First-principles data

crystal; symmetry; case; functional; calculated energy band gap [eV]
Ge1 Si2 Sn1; P3m1; (11-20) surface plane, 4.1 Å thick hydrogen-passivated film; GGA-PBE; 2.6